First-principles data

| compound | case | theory | result |
|---|---|---|---|
| migration of the N atom deeper into Rh at its (111) surface | 1.8 N atoms/nm², from the lowest-energy site within 2.15 Å below the surface to the lowest-energy site at a depth of 2.15–4.3 Å | RPBE + harmonic transition-state theory on rescaled rev-vdW-DF2 geometries and vibrations | log₁₀ k (T = 200 °C, k in s⁻¹) -13.0; log₁₀ k (T = 300 °C, k in s⁻¹) -8.4; log₁₀ k (T = 400 °C, k in s⁻¹) -5.2 |
| gaseous Al(SiH3)2⁻ | singlet, anion of: bis(silyl)aluminium | ωB97X-D3(BJ) | energy of zero-point vibrations 1.282 eV |